First-principles data

Co₅Fe₃ (R-3m, #166), neutral cobalt vacancy (next to 8 Co), 32-atom cell, Fe-rich growth conditions by PBEsol -> energy of formation 1.5 eV
beta-V2O5 (P21/m), Ni substituting for V (4-fold site), 1 in 8 by r2SCAN+D3(BJ) -> net μ_spin per cell 1 μ_B, maximum site-projected spin moment 0.746 μ_B
Co₅Cu (P-6m2, #187) by PBEsol -> single-crystal elastic constant C13 121.6 GPa, single-crystal elastic constant C33 413.1 GPa, single-crystal elastic constant C44 86.01 GPa, maximum site-projected spin moment 1.607 μ_B, isotropic Poisson ratio (VRH) 0.309, v_L (polycrystal) 6.186 km/s
Fe₃Ti₂Zr (110) (P4/mmm, #123), slab thickness = 8.4 Å by BEEF-vdW (remark: doubtful: it includes the strain energy of another functional's geometry) -> E_surf 2.3 J/m²
CdZn2S3 (Imm2), (100) surface, 9.7 Å film by rev-vdW-DF2 -> computed bandgap energy 1.9 eV
Ba2Mg6Ge3 (P31m) by HSE06 -> density of states N(E) averaged over approximately E_F ± 0.4 eV 0.318 states/eV per atom
AsGa₂In₄P₅ (Cm, #8), neutral indium vacancy (site 1 of 4), 36-atom simulation cell, with respect to the elemental phases by r2SCAN -> energy of formation 4.0 eV
Tl2Pd3Se4 (Fmmm) by LDA -> computed occupied-unoccupied gap 0.073 eV
La4PdPt3Si4 (C2) by PBEsol+DMFT -> long-time d-shell moment in the paramagnet (maximum over sites) 0.015 μ_B, largest unscreened (instantaneous) d-shell local moment 0.740 μ_B, quasiparticle mass enhancement 1/Z 1.001
Sc6PtSe5 (C2/m), (010) surface, 11.5 Å film by PBEsol -> computed bandgap energy 0.0 eV
LaZn5Ga2 (Immm), (010) surface, 14.1 Å film by r2SCAN -> E_surf 1.0 J/m²
CsHgLiSe₂ (Cmme, #67), mercury-site copper, 1 of 6 replaced by HSE06 -> computed width of the largest electronic gap close to E_F 2.364 eV, computed occupied-unoccupied gap 0.592 eV, net μ_spin per cell 1 μ_B, maximum site-projected spin moment 0.246 μ_B
Ba2SrMnO6 (Fm-3m) by OFR2 -> net spin moment 0.1 Bohr magnetons per atom
Al₃Cr (0001) (P6₃/mmc, #194), slab thickness = 9.1 Å by CHGNet 0.3.0 (machine-learned potential) -> E_surf 0.6 J/m²
AlNZr₃, film, in (110) orientation,, roughly 10 Å in thickness, outermost Al sites occupied by In by LDA -> density of states N(E) averaged over approximately E_F ± 0.2 eV 0.849 states/eV per atom
V9Cu (Cmmm), (010) surface, 4.0 Å film by HSE03 -> WF 4.4 eV